{"compound": "Ta_Si in WSi₂(112) (tetragonal phase, Si termination, depth 2.5 Å)", "method": "RPBE on rescaled rev-vdW-DF2 geometries", "remark": "the same calculation in rev-vdW-DF2 missed its lab check on pure metals", "substitution energy of Ta for Si relative to bulk Ta and bulk Si [eV]": 1.24, "solute segregation energy (zero at the corresponding site 4.4 Å deep, negative where this site is more stable) [eV]": -0.28}
{"compound": "CsK₂", "space_group": "#194", "system": "r2SCAN-optimized geometry", "method": "r2SCAN + Boltzmann transport with a constant mean free path", "remark": "not checked against measurements", "[ρ(B) − ρ(0)]/ρ(0) (orbital, B ⊥ J, mean of three axes, Bλ = 100 T nm) [%]": 6.1, "[ρ(B) − ρ(0)]/ρ(0) (orbital, B ⊥ J, mean of three axes, Bλ = 1000 T nm) [%]": 110, "orbital Δρ/ρ (B ∥ I, three-axis average, Bℓ = 100 T nm) [%]": 3.0, "orbital Δρ/ρ (B ∥ I, three-axis average, Bℓ = 1000 T nm) [%]": 38}
{"compound": "a-TiO₂ (4.1 OH/nm²)", "system": "MoO2Cl2 adsorbed on a full inhibitor layer of acetic acid (bound by AcOH + OH* → C2H3O2* + H2O; 4.1 per nm²), less one molecule per cell,, 1.46 nm² periodic slab model", "method": "transition-state theory on ωB97M-V//r2SCAN+rVV10", "remark": "not checked against measurements; one patch of a glass that a learned potential made; with estimated vibrations", "Arrhenius E_des for intact molecular desorption at 400 °C [eV]": 0.96, "lg(k_des/s⁻¹), molecular desorption, T = 250 °C": 8.6, "lg(k_des/s⁻¹), molecular desorption, T = 400 °C": 10.7, "lg(k_des/s⁻¹), molecular desorption, T = 550 °C": 12.0}
{"compound": "amorphous InGaZnO4 with 6.9 OH per nm²", "system": "surface O atom (bonded to Ga, and to W of the adsorbate; 0.6 Å below the adsorbate-free surface's top heavy atom) beside the adsorbed product of the step O-WF5* + H2O → O-WF4(OH)* + HF (earlier: WF6 binds at O-H and loses F as HF), coverage 0.86 per nm²", "method": "PBEsol ΔSCF on r2SCAN+rVV10 geometries", "remark": "its lab check passed, but had no case like this; one small patch, and a learned potential made the glass; the surface is metastable, as it has a lower form; the product may have lower forms", "O 1s core ionization energy (relative to the vacuum level of the surface with no adsorbate, calibrated using one experimental peak) [eV]": 536.45, "oxygen 1s core-electron binding energy shift (ΔCEBE) from the same level in the substrate [eV]": 1.81}
{"compound": "alpha-Al2O3", "space_group": "R-3c", "system": "vacancy of Al, charge 0, spin 3/2, about C3 symmetry", "method": "PBEsol on HSE06 geometries", "remark": "the ground state is unsure", "integrated spin density summed over all Al sites [electrons]": -0.01, "integrated spin density summed over all O sites [electrons]": 3.01}
{"compound": "TiSi2", "space_group": "Fddd", "system": "dissolved Pt, rich limits set by the pure elements or spontaneous vacancies, ignoring other compounds", "method": "PBEsol on r2SCAN geometries", "remark": "the same calculation in r2SCAN missed its lab check; this route is in doubt", "Ti-rich equilibrium activation enthalpy of diffusion via V_Si, with its most stable site as the zero of energy [eV]": 2.18, "equilibrium Ea for Si-vacancy-assisted diffusion from the ground-state site, Si-rich [eV]": 4.88}
{"compound": "zinc-blende gallium monoarsenide", "space_group": "#216", "system": "Ga vacancy complexed with N replacing As, charge -2, spin 1/2, about C1 symmetry, nucleus: Ga with 4 As at 2.46 to 2.50 Å, 2.47 Å from the atom with the most spin", "method": "r2SCAN on HSE06 geometries", "remark": "the isotropic part lacks core polarization; in a test radical the isotropic part was over 25% off the all-electron value", "isotropic hf interaction constant a of ⁶⁹Ga [MHz]": 27.2, "b(⁶⁹Ga) (axial hf term, A∥ = a + 2b) [MHz]": 9.99}
{"compound": "gaseous BiS", "system": "name: bismuth monosulfide", "method": "ωB97M-V//ωB97X-D3(BJ)", "Bi(6p) character of the hole left by vertical ionisation [%]": 70, "S(3p) character of the hole left by vertical ionisation [%]": 29, "r_rms of the orbital vacated on vertical ionisation [angstrom]": 2.0}
{"compound": "SiOₓ glass (x = 1.5, simulated as Si₄₄O₆₆)", "system": "reaction Si-Si + HF → Si-F + H-Si of one molecule with one Si-Si bond, selected typical bond: 2.33 Å, target Si coordination: 1 O and 3 Si, leaving Si coordination: 3 O and 1 Si, angles to the bond at the leaving atom: 105°, 110°, 115°", "method": "rev-vdW-DF2 on r2SCAN+rVV10 geometries", "remark": "not checked against measurements; the glass is a bond-switching model", "encounter complex energy relative to the infinitely separated molecule and glass [eV]": 0.08}
{"compound": "am-SiO₂ with a surface concentration of 4.1 Si-CH₃ moieties per nm²", "system": "surface Si atom (bonded to 3 O, and to C of the adsorbate; 1.9 Å below the adsorbate-free surface's top heavy atom) beside reacted C2H4 (turned into C3H7 (with CH3 from the slab, on Si)), surface concentration Γ = 0.69 nm⁻²", "method": "r2SCAN ΔSCF on r2SCAN+rVV10 geometries", "remark": "its lab check passed, but had no case like this; one small patch, and a learned potential made the glass; other products may be lower", "Si 2p3/2 core ionization energy (relative to the vacuum level of the surface with no adsorbate, calibrated using one experimental peak) [eV]": 107.36, "silicon 2p3/2 core-electron binding energy shift (ΔCEBE) from the same level in the substrate [eV]": -0.73, "initial-state contribution to the substrate-referenced silicon 2p3/2 binding-energy shift [eV]": -0.58, "Si 2p3/2 final-state shift vs. the substrate line [eV]": -0.15}
{"compound": "rhombohedral lanthanum aluminium oxide", "system": "interstitial Pt atom", "method": "DD-RSH-CAM", "d_min(Pt–O), q = +4 [angstrom]": 1.83, "d_min(Pt–O), q = +3 [angstrom]": 1.88, "d_min(Pt–O), q = +2 [angstrom]": 1.98, "d_min(Pt–O), q = 0 [angstrom]": 1.91}
{"compound": "amorphous In-Ga oxide (In:Ga = 3:1)", "system": "In atom (neighbours O at 2.05, 2.13, 2.13, 2.22 and 2.29 Å; nearest metal Ga at 3.27 Å; 2.25 Å from the defect) at an O vacancy (charge +1; the missing O was bonded to 4 In; nearest metals In at 2.2 Å, In at 2.3 Å, In at 2.3 Å, In at 2.4 Å and In at 3.6 Å)", "method": "HSE06 on r2SCAN geometries", "remark": "not checked against measurements; a learned potential made the glass; it may ionize in a larger cell; this method's Ga and In couplings were 30 to 70% too small in two measured radicals; the isotropic part lacks core polarization; this form is never the stable one in HSE06", "isotropic hyperfine constant A_iso of ¹¹⁵In [MHz]": 580, "smallest-magnitude principal value of the ¹¹⁵In hyperfine tensor [MHz]": 559, "middle eigenvalue of the In-115 hyperfine matrix (ordered by magnitude) [MHz]": 561, "principal ¹¹⁵In hyperfine coupling constant of greatest magnitude [MHz]": 621}